Compound; Space group; Case; Method; Remark; Result
Si_Ga near the interface of the Si₃N₄-capped polar faces of GaN; -; 1.5 Å into the GaN from interface 2, the N face, (000-1), of GaN against Si3N4, at a site bonded to 4 N; HISS; "one site in one model; shallow levels aren't counted"; stable charge across the gap of GaN 1 e
TaN(001)/a-HfO₂/TaN(001) MIM structure with 4.8 added oxygen atoms per nm²; -; "O atom (bonded to 1 Al at 1.78 Å and 2 Hf at 2.03 to 2.15 Å; bonded to the added Al; 1.7 Å into the amorphous HfO2 from the electrode's outer plane) at Al on Ta's site (in the electrode's outer plane) in a stack"; PBEsol ΔSCF on r2SCAN geometries; "atoms' shifts narrowly missed their lab check; one small model of the interface; the stack has a lower, rebuilt form"; "core-level O 1s binding-energy shift (relative to the same atom without the defect) 0.03 eV; initial-state part of the O 1s shift (relative to the same atom without the defect) -0.37 eV; final-state (screening) part of the O 1s shift (relative to the same atom without the defect) 0.40 eV"
SiH₃Cl* → SiH₂Cl* + H* on Mo₃Si(110), Si-terminated, 3.0 CO nm⁻² precoverage; -; 1.35 nm² cell; RPBE//rev-vdW-DF2; not checked against measurements; reaction energy (each species adsorbed separately) 0.25 eV
bare, unpassivated (111) Cu₂O; -; "surface Cu atom (bonded to 2 H and O, and to C of the adsorbate; 0.6 Å below the adsorbate-free surface's top heavy atom) beside reacted ZnEt2 (split into C2H5Zn (on Cu and O) and C2H5O (with O from the slab, with no bond to the surface)), coverage 0.81 per nm²"; PBEsol ΔSCF on r2SCAN+rVV10 geometries; "its lab check passed, but had no case like this; another termination may be more stable; the surface is metastable, as it has a lower form; includes a rearrangement of the slab; its calibration, in a metal, may not carry over; other products may be lower; less sure for a transition metal in a compound"; core-level Cu 2p3/2 binding energy (from the vacuum level of the adsorbate-free surface, calibrated to one measured line) 937.92 eV
indium gallium zinc oxide (InGaZnO₄); P2/m; N_O-Li_Zn pair, with its cations ordered, on the O site with 2 Ga + 2 Zn neighbours at a mean 2.03 Å, net spin 2 μB at charge +2 and 1 μB at charge +1, in a metastable form at charge +2; DD-r2SCAN; one charge is never the lowest (negative U); "mass-weighted displacement ΔQ between the charge states (+2/+1) 4.64 amu^½ Å; largest displacement of an atom between the charge states (+2/+1) 0.39 Å"
zinc-blende-phase GaN alloyed with As on 2.08% of the anion sublattice; -; stress-free, Ga48N47As cell; r2SCAN+rVV10; not checked against measurements; lattice constant a 4.513 Å
F-terminated monoclinic HfO₂(001) (7.6 bridging F/nm²); -; O atom (bonded to C, and to Hf of the surface) of intact adsorbed CO2, coverage 0.95 per nm²; r2SCAN ΔSCF on r2SCAN+rVV10 geometries; "its lab check passed, but had no case like this; one of several forms of this termination; the surface is metastable, as it has a lower form"; "core-level O 1s binding energy (from the vacuum level of the adsorbate-free surface, calibrated to one measured line) 541.12 eV; core-level O 1s binding-energy shift (relative to the substrate's own line) 4.68 eV; initial-state part of the O 1s shift (relative to the substrate's own line) 2.65 eV; final-state (screening) part of the O 1s shift (relative to the substrate's own line) 2.03 eV"
OH-functionalized amorphous SiO₂ (4.1 groups/nm²); -; "reaction O-H* + O-GeBr3* → (O)2GeBr2* + HBr (later ligand exchange; following O-H* + GeBr4 → O-GeBr3* + HBr; the grafted Ge is bonded to one O of the surface), 1.45 nm² cell"; r2SCAN+rVV10; "this method missed its lab check on barriers; one patch of a glass that a learned potential made"; "activation barrier 1.17 eV; reverse barrier (from the adsorbed products) 0.46 eV"
monoclinic zirconium(IV) oxide; P2₁/c; Pd_Zr, net spin 0 μB at charge 0 and 1 μB at charge -1; HISS + one-dimensional multiphonon theory with HSE06 coupling; "from an extrapolated curve; such values missed their lab check badly, and real capture can be far faster"; direct multiphonon capture cross-section at 300 K (electron capture at charge 0) 1.9e-22 cm²
MoO₂F₂* + Si* → MoO₂F* + SiF* on Mo(110) (10.7 Si/nm² precoverage); -; 1.12 nm² cell; harmonic transition-state theory on rev-vdW-DF2; "this method missed its lab check on clean surfaces' barriers; the surface itself rearranges; an adsorbed state may be short-lived; may be too fast, as any rise to the separated fragments isn't counted"; "log10 of the forward rate constant in s⁻¹ (200 °C, per site at unit coverages) 7.3; log10 of the forward rate constant in s⁻¹ (300 °C, per site at unit coverages) 8.2; log10 of the forward rate constant in s⁻¹ (400 °C, per site at unit coverages) 8.9"
one O atom on free-standing graphene with a four-atom hole (one C and its three neighbours) whose 6 rim atoms each carry one H; -; -; r2SCAN+rVV10; only between two bound sites, not for getting free; zero-point correction to the barrier to pass through the sheet from where it lands -0.06 eV
thermal ALD of MoSi2 on Mo/Si-terminated tetragonal MoSi2(110) from Mo(PF3)6, then Si2Cl6, then H2; -; doses: 10 Pa for 2 s then 100 Pa for 10 s then 100 Pa for 10 s, with 5 s purges; a mean-field microkinetic model on r2SCAN+rVV10//rev-vdW-DF2 (worse than guessing on published processes); "this model missed its lab check; some by-products' volatility is assumed; no growth of MoSi2; that may be false, as this functional puts deposition too far uphill"; "net Mo growth per cycle (100 °C) 0.00 atoms/nm²; net Si growth per cycle (100 °C) 0.00 atoms/nm²; net Mo growth per cycle (200 °C) 0.00 atoms/nm²; net Si growth per cycle (200 °C) 0.00 atoms/nm²; net Mo growth per cycle (300 °C) 0.00 atoms/nm²; net Si growth per cycle (300 °C) 0.00 atoms/nm²"
alpha-germanium; -; P_Ge-B_Ge pair, at the measured lattice, charge 0, C3v symmetry, local vibrational mode: the highest of 4, 2-fold degenerate; DFT-HSE06; -; harmonic wavenumber (64-site cell, one k-point) 548 cm-1
clean Si(001)-(2×1) surface, εxx = εyy = +1.5%; -; reaction SiH2Cl2(g) → SiHCl2* + H* (dissociative adsorption) at the two atoms of one dimer (bare Si and bare Si), 2.44 nm² cell; transition-state theory on r2SCAN+rVV10; this method missed its lab check on barriers; "log10 of the rate constant of crossing the barrier in s⁻¹ (from the adsorbed state, 400 °C) 10.1; log10 of the rate constant of crossing the barrier in s⁻¹ (from the adsorbed state, 600 °C) 10.5"
GaN(10-10), initially unterminated, after 3.0 N/nm² were exchanged for 3 Br each; -; 0.99 nm² cell; HSE06//r2SCAN+rVV10; a rebuilt layer, which a real surface needn't reach; "highest occupied level of the slab's upper half (relative to vacuum) -6.85 eV; lowest unoccupied level of the slab's upper half (relative to vacuum) -3.58 eV"
aqueous-phase scission of the tantalum–oxygen bond in TaO(OH)₂-OTaO(OH)₂ (a molecular model for Ta₂O₅) by H₃PO₄; -; 6 further explicit waters, etchant at 1 mol/L, a path on which the metal first binds the new group; r2SCAN-D4/SMD//B3LYP-D4; "this method missed its lab check; the change with temperature is unreliable; the metal has fewer neighbors than in many solids, so may react far more easily than its film; the metal may hold too few waters; ωB97M-V's barriers on metals are below measured ones; forms with a further bridge, which can be much lower, were left out"; "log10 of the Eyring rate per bond in s⁻¹ (80 °C, 1 mol/L of etchant) 3.2; log10 of the Eyring rate per bond in s⁻¹ (160 °C, 1 mol/L of etchant) 4.9"